Calculated properties

An Al_{Sn}-F_{O} pair in rutile SnO2 (P42/mnm) (charge 0, atom: O with 1 Al at 1.93 Å and 2 Sn at 2.06 to 2.07 Å, 1.9 Å from the defect) was studied in HSE06 ΔSCF on r2SCAN geometries (remark: such values missed their lab check), where its O 1s core-level shift (CLS) referenced to the ideal bulk crystal equals -0.35 eV.
Within r2SCAN ΔSCF, the O atom (of those within 4 Å) whose 1s level changes most at an O vacancy (charge +2) in amorphous In-Zn oxide (In:Zn = 1:5) (remark: not checked against measurements; a learned potential made the glass; without the cell's charged background, about 0.2 eV higher per unit of positive charge; some sites include a lasting rearrangement of the glass) is found to have a site-averaged O 1s CLS (8 sites, site BE minus mean O BE in the defect-free film) of 0.09 eV, an O 1s core-level binding energy shift relative to the O average in the defect-free film (minimum over 8 sites) of -0.67 eV, an O 1s chemical shift with respect to the average O 1s binding energy in the defect-free film, highest of 8 sites of 0.69 eV, an O 1s core-level binding energy shift relative to the O average in the defect-free film, averaged over the 3 sites bonded to 1 In and 3 Zn of 0.24 eV and an O 1s BE shift vs. the defect-free film's O mean (average of the 4 sites with 4 Zn as bonded neighbors) of 0.18 eV.
Within r2SCAN ΔSCF, Li on Zn's site next to a vacancy of O in InGaZnO4 (P2/m) (Ga and Zn ordered in rows, charge -1, on the O site with 1 Zn at 1.98 Å and 3 In at 2.15 to 2.17 Å, atom: O with 2 Ga at 1.86 to 2.10 Å, 1 Li at 1.92 Å and 1 Zn at 1.95 Å, 1.9 Å from the defect) (remark: such values missed their lab check) is found to have an O 1s core-level shift relative to the same site in the perfect crystal of -0.69 eV, an O 1s core-level shift with respect to the site-averaged pristine bulk value of -0.62 eV, an O 1s initial-state CLS vs. the equivalent site in defect-free bulk of -0.74 eV and a final-state term of the O 1s CLS (referenced to the equivalent site in the defect-free bulk) of 0.05 eV.
Within r2SCAN ΔSCF, an O atom (neighbours In at 2.07 Å (which has 6 O), In at 2.07 Å (5 O), In at 2.11 Å (6 O)) in a-InZnO (In:Zn = 5:1) (pristine, quenched model 1) (remark: not checked against measurements; a learned potential made the glass) is found to have an O 1s binding energy relative to the average for oxygen in the defect-free film of -0.34 eV.
An O atom (neighbours Ga at 1.82 Å (which has 4 O), Ga at 1.86 Å (4 O), Ga at 2.26 Å (6 O); 3.68 Å from the defect) at an O vacancy holding one H (charge +1; as H on metal; the missing O was bonded to 1 In and 2 Zn; nearest metals Zn at 1.8 Å, In at 2.0 Å, Zn at 2.8 Å, Zn at 2.9 Å and Zn at 3.0 Å) in amorphous indium gallium zinc oxide with an atomic ratio of In:Ga:Zn = 1:1:2 was studied in LAK ΔSCF on r2SCAN geometries (remark: not checked against measurements; a learned potential made the glass; without the cell's charged background, about 0.2 eV higher per unit of positive charge), where its O 1s binding energy relative to the average for oxygen in the defect-free film equals 0.28 eV.
An O atom (bonded to 1 Al at 1.86 Å and 2 Zr at 2.05 to 2.13 Å; 2.9 Å from the defect's centre; 1.6 Å into the amorphous ZrO2 from the interface) at an O vacancy (charge +1; spin moment 1 μB; 3.1 Å into the amorphous ZrO2 from the interface) in a stack of amorphous ZrO2 on amorphous Al2O3 was studied in PBEsol ΔSCF on HSE06 geometries (remark: atoms' shifts narrowly missed their lab check; one small model of the interface; the mean of any spin-split line; includes a wider rearrangement of the stack), where its O 1s binding energy shift relative to the average inside the defect-free amorphous ZrO2 equals 0.91 eV.
Within PBEsol ΔSCF on HSE06 geometries, an O atom (bonded to 3 Al at 1.77 to 1.97 Å; 2.8 Å from the defect's centre; 2.6 Å into the amorphous Al2O3 from the interface) at an O vacancy (charge 0; 4.2 Å into the amorphous Al2O3 from the interface) in a stack of bilayer of a-Al2O3 on top of a-In3GaZn2O8 (remark: atoms' shifts narrowly missed their lab check; one small model of the interface; includes this model's interface dipole) is found to have an O 1s binding energy shift relative to the average inside the defect-free amorphous In3GaZn2O8 of 0.97 eV, an initial-state (IS) core-level shift ΔE_IS of O 1s, with the mean binding energy inside the defect-free amorphous In3GaZn2O8 taken as zero of -0.16 eV and a screening contribution to the O 1s binding-energy shift with respect to the average inside the a-In3GaZn2O8 without the defect of 1.13 eV.
Within HSE06 ΔSCF, an O atom (bonded to 1 Si at 1.66 Å and 1 P at 1.66 Å with an angle of 148°; bonded to the added P; 0.1 Å into the Si from the Si/SiO2 interface at the channel's upper face) at a Si dangling bond (backed by two Si and one O) with P in place of the Si (charge 0; 0.5 Å into the Si from the Si/SiO2 interface at the channel's upper face) in a stack of HfO2-on-SiO2 dielectric stack on the (001) surface of silicon (remark: atoms' shifts narrowly missed their lab check; one small model of the interface; includes this model's interface dipole) is found to have an O 1s core-level shift relative to the mean binding energy inside the defect-free amorphous SiO2 on the channel's upper face of -0.91 eV.
Within PBEsol ΔSCF on r2SCAN+rVV10 geometries, an O atom (in C5H9O2; bonded to C, and to Si of the surface; accepting an H bond from O) of reacted acetylacetone (enol) (turned into C5H9O2 (with H from the slab, on Si)) on Si0.5Ge0.5(100)-(2×1), with one H on each dimer atom (coverage 0.82 per nm²) (remark: not checked against measurements; one random arrangement of the alloy; other products may be lower) is found to have a shift in oxygen 1s binding energy from that of oxygen bonded to carbon in acetylacetone vapor of -0.92 eV.
Within HSE06 ΔSCF, an O atom (bonded to 4 Zr at 2.16 to 2.34 Å; 2.4 Å into the monoclinic ZrO2 from the interface) in a stack of monoclinic ZrO2(001) on amorphous SiO2 (remark: atoms' shifts narrowly missed their lab check; one small model of the interface) is found to have a shift in the oxygen 1s binding energy from its average in the interior of the monoclinic ZrO2 of 0.24 eV.
Within r2SCAN ΔSCF on HSE06 geometries, an O atom (bonded to 3 Al at 1.73 to 1.91 Å; 2.2 Å from the defect's centre; 5.2 Å into the amorphous Al2O3 from the interface) at an O vacancy (charge 0; 4.4 Å into the amorphous Al2O3 from the interface) in a stack of bilayer of a-Al2O3 on top of a-SiO2 (remark: atoms' shifts narrowly missed their lab check; one small model of the interface; includes a wider rearrangement of the stack; atoms move off their sites) is found to have an O 1s binding energy shift relative to the average inside the defect-free amorphous Al2O3 of -0.75 eV.
Within r2SCAN ΔSCF, C on Al's site next to C on O's site in alpha-Al2O3 (R-3c) (charge +3, atom: O with 1 C at 1.38 Å and 2 Al at 1.91 to 2.12 Å, 1.4 Å from the defect) (remark: such values missed their lab check) is found to have an O 1s core-level shift (CLS) referenced to the ideal bulk crystal of 2.65 eV, an O 1s BE shift due to initial-state effects, relative to the perfect lattice of 2.75 eV and a ΔE_B(O 1s) due to final-state effects (vs. the pristine host) of -0.10 eV.
An O atom (of a hydroxyl; neighbours Ga at 2.11 Å (which has 6 O), In at 2.18 Å (6 O), In at 2.51 Å (6 O); H at 1.008 Å; 1.01 Å from the defect) at interstitial H (charge +1; as a hydroxyl; nearest metals Ga at 2.5 Å, In at 2.5 Å, In at 2.6 Å, Ga at 2.7 Å and In at 2.8 Å) in amorphous indium gallium zinc oxide with an atomic ratio of In:Ga:Zn = 4:2:3 was studied in LAK ΔSCF on r2SCAN geometries (remark: a learned potential made the glass; without the cell's charged background, about 0.2 eV higher per unit of positive charge), where its O 1s binding energy relative to the average for oxygen in the defect-free film equals 1.07 eV.
An O atom (bonded to 3 Al at 1.75 to 1.96 Å; 2.3 Å from the defect's centre; 5.4 Å into the amorphous Al2O3 from the interface) at an O vacancy (charge +2; 5.2 Å into the amorphous Al2O3 from the interface) in a stack of bilayer of a-Al2O3 on top of a-InGa3Zn2O8 was studied in PBEsol ΔSCF on HSE06 geometries (remark: atoms' shifts narrowly missed their lab check; one small model of the interface), where its XPS binding-energy shift of O 1s from the same atom's defect-free value equals 0.86 eV, its ΔE_B^initial(O 1s) vs. the same atom without the defect equals 0.97 eV and its final-state (screening) contribution to the O 1s binding energy shift relative to the same atom in the defect-free structure equals -0.11 eV.
Within r2SCAN ΔSCF on HSE06 geometries, an O atom (bonded to 3 Hf at 2.04 to 2.12 Å; 5.9 Å into the amorphous HfO2 from the interface) in a stack of HfO2 on Ga-terminated GaAs(001) (remark: atoms' shifts narrowly missed their lab check; one small model of the interface) is found to have an E_B − ⟨E_B⟩ for O 1s (average taken inside the amorphous HfO2) of -0.37 eV.
Within HSE06 ΔSCF on r2SCAN+rVV10 geometries, an O atom (in C2H5O; bonded to C, and to 2 Hf of the surface) of reacted EtOH (split into C2H5O (on Hf) and H (on O)) on clean (001) face of HfO2 in the monoclinic phase (θ = 0.95 nm⁻²) (remark: not checked against measurements; the surface is metastable, as it has a lower form; other products may be lower) is found to have a core-level O 1s binding-energy shift (relative to O bonded to H and C in gaseous EtOH) of -1.53 eV.
Within r2SCAN ΔSCF on HSE06 geometries, an O atom (bonded to 2 Si at 1.61 Å with an angle of 158°; 5.4 Å into the amorphous SiO2 from the interface at the Si face (0001) of 4H-SiC) in a stack of SiO2 on the polar faces of 4H-SiC (model 3) (remark: atoms' shifts narrowly missed their lab check; one small model of the interface) is found to have an E_B − ⟨E_B⟩ for O 1s (average taken inside the amorphous SiO2) of 0.09 eV.
An O atom (bonded to S, and to Cu of the surface) of intact adsorbed SO2 on adsorbate-free Cu (111) facet (θ = 1.14 nm⁻²) was studied in PBEsol ΔSCF on r2SCAN+rVV10 geometries (remark: not checked against measurements), where its O 1s XPS chemical shift referenced to O bonded to S in the free SO2 molecule after addition of the adsorbate-free surface's work function equals -4.65 eV.
A surface O atom (bonded to 3 La, and to Si of the adsorbate; 0.1 Å below the adsorbate-free surface's top heavy atom) beside the adsorbed product of the step O-H* + SiMe3(NMe2) → O-SiMe3* + HNMe2 on hydroxyl-covered hexagonal La2O3(0001) bearing 10.0 OH groups per square nanometer (θ = 0.83 nm⁻²) was studied in HSE06 ΔSCF on r2SCAN+rVV10 geometries (remark: its lab check passed, but had no case like this; one of several forms of this termination; the surface is metastable, as it has a lower form; the substrate's O line converged slowly; the product may have lower forms; a little less sure, as it converged slowly), where its O 1s binding energy shift relative to the substrate peak equals 1.83 eV.
An O atom (bonded to H and C) of intact adsorbed HCOOH on bare Ir(111) (coverage 0.98 per nm²) was studied in RPBE ΔSCF on r2SCAN+rVV10 geometries (remark: not checked against measurements), where its O 1s CLS with the bare substrate's work function added, vs. gaseous HCOOH (O site bonded to H and C) equals -2.14 eV.
Within HSE06 ΔSCF on r2SCAN geometries, an O atom (neighbours Ga at 1.84 Å (which has 4 O), Ga at 1.90 Å (4 O), In at 2.13 Å (5 O); 3.38 Å from the defect) at an O vacancy holding one H (charge -1; as H on metal; the missing O was bonded to 3 In and 1 Ga; nearest metals Ga at 2.3 Å, In at 2.3 Å, In at 2.4 Å, In at 2.5 Å and Zn at 3.1 Å) in amorphous In-Ga-Zn oxide (In:Ga:Zn = 1:2:1) (remark: not checked against measurements; a learned potential made the glass; it may ionize in a larger cell; metals trap two of the electrons, and in HSE06 such forms are almost never as stable as charge +1; includes a lasting rearrangement of the glass; without the cell's charged background, about 0.2 eV higher per unit of positive charge) is found to have an O 1s binding energy relative to the average for oxygen in the defect-free film of -0.14 eV.
Within r2SCAN ΔSCF on r2SCAN+rVV10 geometries, an O atom (in C7H12HfNO; bonded to H and Hf; accepting an H bond from O, donating an H bond to O) of the adsorbed product of the step O-Hf(C5H5)(NMe2)2* + H2O → O-Hf(C5H5)(NMe2)(OH)* + HNMe2 (earlier: HfCp(NMe2)3 binds at O-H and loses NMe2 as HNMe2) on low-cristobalite SiO2 (101) facet terminated by single silanols at 4.9/nm² (θ = 0.61 nm⁻²) (remark: not checked against measurements; the product may have lower forms) is found to have an O 1s BE shift from O with 2 bonded H neighbors in H2O vapor of -2.61 eV, a ΔBE_initial(O 1s) vs. O bonded to 2 H in H2O(g) of 0.27 eV and a final-state relaxation contribution to the O 1s chemical shift from oxygen bonded to 2 hydrogen atoms in the free H2O molecule of -2.88 eV.
Within PBEsol ΔSCF on r2SCAN+rVV10 geometries, an O atom (in C8H10O2Ru; bonded to C, and to 2 W of the surface) of reacted tricarbonyl(2,3-dimethylbutadiene)ruthenium (split into C8H10O2Ru (on W) and CO (on W)) on adsorbate-free W (110) facet (θ = 0.88 nm⁻²) (remark: not checked against measurements; other products may be lower) is found to have a ΔBE(O 1s) vs. O bonded to C in Ru(dmbd)(CO)3(g) (adsorbate-free surface work function added) of -2.78 eV.
Within PBEsol ΔSCF on HSE06 geometries, an O atom (bonded to 2 Al at 1.84 to 1.85 Å and 1 In at 2.13 Å; 3.7 Å from the defect's centre; 1.6 Å into the amorphous Al2O3 from the interface) at an O vacancy with added 2 H (charge +4; 0.3 Å into the amorphous InGaZn4O7 from the interface) in a stack of bilayer of a-Al2O3 on top of a-InGaZn4O7 (remark: atoms' shifts narrowly missed their lab check; one small model of the interface; includes a wider rearrangement of the stack; atoms move off their sites; the passivant doesn't stay bonded at the defect) is found to have a XPS binding-energy shift of O 1s from the same atom's defect-free value of 0.87 eV, a ΔE_B^initial(O 1s) vs. the same atom without the defect of 1.01 eV and a final-state (screening) contribution to the O 1s binding energy shift relative to the same atom in the defect-free structure of -0.14 eV.